- 4H-SiC in P63mc, Be on Si's site next to interstitial F, 4H polytype, charge 0, Cs symmetry, atom: the defect's F, with 1 C and 1 Be as neighbours: r²SCAN C-F-Be angle 129 deg